Computed values

| Crystal | Symmetry | Method | Result |
|---|---|---|---|
| PbCdSe2 | P-6m2 | PBE+D3(BJ) | volume per atom 33.6 Å³ per atom |
| Sn5MgO6 | Pm | r2SCAN+D3(BJ) | electron effective mass 0.46 mₑ |